DFT results

DFT-PBEsol gives SnSiO₄ (No. 4) (+3.6% [100] uniaxial strain) a mean electron mass of 0.54 electron masses.